Compound & Case & Theory & Remark & Migration barrier over 10 Å from the lowest-energy site [eV] \\
\hline
extra Ge atom in amorphous SiOₓ with x = 1.5 & total charge 0, sample mean over the set of cells & DD-PBE0 on r2SCAN geometries & not checked against measurements; the glass is a bond-switching model; an electronic state is unsure & 2.59 \\
an extra W atom in organosilicate glass (SiCOH) with one methyl group to three Si & charge 0, mean over cells & r2SCAN+rVV10 on r2SCAN geometries & not checked against measurements; the glass is a bond-switching model; an electronic state is unsure; a saddle is unconfirmed; a lower path may be missing & 3.57 \\
an extra Sn atom in amorphous SiOCN with 11% H & charge 0, mean over cells & r2SCAN+rVV10 on r2SCAN geometries & not checked against measurements; the glass is a bond-switching model; a lower path may be missing & 2.83 \\
added Co atom in a-MgAl$_2$O$_4$ & total charge 0, sample mean over the set of cells & HSE06 on r2SCAN geometries & not checked against measurements; a learned potential made the glass; charge or spin leaves the guest in some cells; an electronic state is unsure & 2.10 \\